Simulation summary

Compound & Space group & Theory & Remark & Result \\
\hline
BaSr2Mn4Hg2As4 & Cmmm & r2SCAN meta-GGA & with spin-orbit coupling & energy relative to competing phases 47 meV/atom \\
vanadium chromium carbide (V$_{2}$CrC$_{2}$) & I4/mmm, No. 139 & r2SCAN meta-GGA & - & energy relative to competing phases 45 meV/atom; N(E$_{F}$) 0.43 per eV per atom \\